DFT results

With LDA on rescaled PBEsol geometries, we obtain for the A step, running along a close-packed direction and exposing a square microfacet, on N-terminated (111) terraces of TiN (Fm-3m) (single-height step on vicinal (112) with 6.9 Å wide terraces, no reconstruction, PBEsol lowest-energy edge at midpoint chemical potentials, minimum coordination number 3 at N, N-deficient by 0.33 atoms per repeat unit with respect to the bulk and terraces) (remark: such dipoles came out smaller than the few measured ones) a step dipole moment per repeat unit (positive when it reduces the work function) of 0.965 D.

With r²SCAN+rVV10 on rescaled PBEsol geometries, we obtain for the A step (close-packed, with a square microfacet) on the (111) surface of NiSi2 (fluorite structure, unreconstructed, terrace ending in a whole Si-Ni-Si layer, one layer high, from the vicinal (335) surface with terraces 12.1 Å wide, second lowest-energy edge termination in PBEsol at midway chemical potentials, whose least coordinated atom is Si with 5 neighbours, with 1 more Si atom per period than the crystal and its terraces would have) (remark: rough, as it depends on the slab's thickness; such dipoles came out smaller than the few measured ones) a step dipole moment per repeat unit (positive when it reduces the work function) of -0.108 D.

With RPBE on rescaled PBEsol geometries, we obtain for the step edge parallel to [1-11] between (110) terraces of MoSi2 (C11b structure, unreconstructed, one layer high, from the vicinal (4 3 -1) surface with terraces 13.7 Å wide, third lowest-energy edge termination in PBEsol at midway chemical potentials, whose least coordinated atom is Mo with 5 neighbours, with 1 fewer Si atom per period than the crystal and its terraces would have) (remark: such dipoles came out smaller than the few measured ones) a step dipole moment per repeat unit (positive when it reduces the work function) of 0.462 D.

Calculations on the open step along [1-100] on the (0001) surface of Ru (P63/mmc) (unreconstructed, one layer high, from the vicinal (1 1 -2 14) surface with terraces 9.4 Å wide, mean of two alternating steps) with RPBE on rescaled PBEsol geometries (remark: such dipoles came out smaller than the few measured ones) yield a step dipole moment per repeat unit (positive when it reduces the work function) of 0.368 D.

Calculations on the A-type step on the (111) surface of CoSi2 (fluorite structure, unreconstructed, full Si-Co-Si trilayer termination, stoichiometric single-layer step on vicinal (335), terrace width 11.9 Å, second most stable edge in PBEsol at midpoint chemical potentials, lowest-coordinated edge atom 5-fold Si) with RPBE on rescaled PBEsol geometries (remark: such dipoles came out smaller than the few measured ones) yield a step dipole moment per repeat unit (positive when it reduces the work function) of 0.290 D.

With RPBE on rescaled PBEsol geometries, we obtain for the close-packed B-type step (triangular microfacet) on the (111) surface of Ir (Fm-3m) (unreconstructed, monatomic step, from vicinal (331), terrace width 5.5 Å) (remark: such dipoles came out smaller than the few measured ones) a step dipole moment per repeat unit (positive when it reduces the work function) of 0.179 D.

With LDA on rescaled PBEsol geometries, we obtain for the step along [1-10] on the (110) surface of WSi2 (C11b structure, unreconstructed, one layer high, from the vicinal (2 2 -1) surface with terraces 15.6 Å wide, lowest-energy edge termination in PBEsol at midway chemical potentials, whose least coordinated atom is Si with 5 neighbours, with 1 more Si atom per period than the crystal and its terraces would have) (remark: rough, as it depends on the slab's thickness; such dipoles came out smaller than the few measured ones) a step dipole moment per repeat unit (positive when it reduces the work function) of -0.009 D.

With r²SCAN+rVV10 on rescaled PBEsol geometries, we obtain for the step edge parallel to [001] between (110) terraces of RuAl (Pm-3m) (unreconstructed monolayer-high step on vicinal (430) with 14.7 Å wide terraces, second most favorable edge termination in PBEsol at the midpoint of the chemical potential range, 8-fold Ru as its least coordinated atom, Al-deficient by 0.5 atoms per step repeat compared with bulk plus terraces) (remark: run without spin, though a magnetic state lies lower; such dipoles came out smaller than the few measured ones) a step dipole moment per repeat unit (positive when it reduces the work function) of 0.187 D.

With LDA on rescaled PBEsol geometries, we obtain for the step along [001] on the (110) surface of Ta (Im-3m) (unreconstructed, one layer high, from the vicinal (750) surface with terraces 13.9 Å wide) (remark: such dipoles came out smaller than the few measured ones) a step dipole moment per repeat unit (positive when it reduces the work function) of 0.426 D.

With r²SCAN+rVV10 on rescaled PBEsol geometries, we obtain for a step running parallel to [011] on Al-terminated (100) terraces of NiAl (Pm-3m) (unreconstructed single-layer step, from vicinal (3 -1 1) with terrace width 6.1 Å, most stable edge termination in PBEsol at midpoint chemical potentials, its lowest-coordinated atom being 7-fold coordinated Al, deficient by 1 Al per period relative to the bulk and terraces) (remark: such dipoles came out smaller than the few measured ones) a step dipole moment per repeat unit (positive when it reduces the work function) of -0.212 D.

Calculations on the step edge parallel to [1-10] between (110) terraces of Cu (Fm-3m) (unreconstructed, monatomic step, from vicinal (7 7 -1), terrace width 12.5 Å) with r²SCAN+rVV10 on rescaled PBEsol geometries (remark: rough, as it depends on the slab's thickness; such dipoles came out smaller than the few measured ones) yield a step dipole moment per repeat unit (positive when it reduces the work function) of -0.030 D.

Calculations on the step edge parallel to [010] between (100) terraces of Mo (Im-3m) (unreconstructed, monatomic step, from vicinal (901), terrace width 14.1 Å) with LDA on rescaled PBEsol geometries (remark: rough, as it depends on the slab's thickness; such dipoles came out smaller than the few measured ones) yield a step dipole moment per repeat unit (positive when it reduces the work function) of 0.027 D.

With RPBE on rescaled PBEsol geometries, we obtain for the step edge parallel to [010] between (100) terraces of Rh (Fm-3m) (unreconstructed, monatomic step, from vicinal (301), terrace width 5.7 Å) (remark: such dipoles came out smaller than the few measured ones) a step dipole moment per repeat unit (positive when it reduces the work function) of 0.222 D.

Calculations on the close-packed B-type step (triangular microfacet) on the (111) surface of Al3Sc (L12 structure, unreconstructed, one layer high, from the vicinal (221) surface with terraces 8.3 Å wide, second lowest-energy edge termination in PBEsol at midway chemical potentials, whose least coordinated atom is Al with 7 neighbours, with 0.33 fewer Sc atoms per period than the crystal and its terraces would have) with RPBE on rescaled PBEsol geometries (remark: such dipoles came out smaller than the few measured ones) yield a step dipole moment per repeat unit (positive when it reduces the work function) of 0.235 D.

Calculations on the step edge parallel to [1-10] between (110) terraces of W (Im-3m) (unreconstructed, monatomic step, from vicinal (3 3 -2), terrace width 4.7 Å) with LDA on rescaled PBEsol geometries (remark: such dipoles came out smaller than the few measured ones) yield a step dipole moment per repeat unit (positive when it reduces the work function) of 0.365 D.